According to r2SCAN with HSE06 band edges, an Al-for-Y substitution in cubic O3Y2 in Ia-3, no. 206 (Wyckoff position 8a (0, 0, 0)) (remark: further charges may be stable) has a N_unpaired (q = +3) of 1, a N_unpaired (q = +1) of 1 and a N_unpaired (q = 0) of 0.00.
According to r2SCAN+rVV10 with HSE06 band edges, a Te-on-Hg antisite defect in monoclinic HgMg2Te3 in Cc, no. 9 (at the defect's most favorable μ limit) has an E_form at the VBM (q = +2) of 0.71 eV, an E_form at the VBM (q = +1) of 1.02 eV, an E_form at the VBM (q = 0) of 1.65 eV, an E_form at the VBM (q = -1) of 3.16 eV and an E_form at the VBM (q = -2) of 4.70 eV.
According to r2SCAN with HSE06 band edges, an interstitial H atom in tetragonal CLi2N2 in I4/mmm, no. 139 (at the defect's most favorable μ limit) has an E_form at the VBM (q = +1) of -0.04 eV, an E_form at the VBM (q = 0) of 3.29 eV and an E_form at the VBM (q = -1) of 5.52 eV.
At the r2SCAN+rVV10 with HSE06 band edges level, a Ge monovacancy in orthorhombic GeSe2 in Fdd2, no. 43 (Wyckoff position 8a (0, 0, 0)) (remark: further charges may be stable; From another starting structure this defect rearranged the whole cell, so a lower form exists, its energies are upper limits, and its levels may be wrong) shows an E(2+/+) - E_VBM of 0.48 eV, an E_CBM - E(2+/+) of 2.00 eV, an E(+/0) - E_VBM of 0.52 eV, a donor ionization energy (+/0) of 1.96 eV, an E(0/2-) - E_VBM of 1.98 eV and an E_CBM - E(0/2-) of 0.50 eV.